DFT results

At the r2SCAN+rVV10 level, P-AuBr (001)/cubic BP (110) shows an interfacial work of separation of 0.212 J/m^2, a shortest interatomic distance across the interface of 3.34 Å and an interface dipole of -0.0538 eV.
At the r2SCAN+rVV10 level, rhombohedral Ni3Se2 (10-11)/SiC (110) (F-43m) (remark: this method failed a lab check: work of separation) shows an interfacial work of separation of 1.73 J/m^2.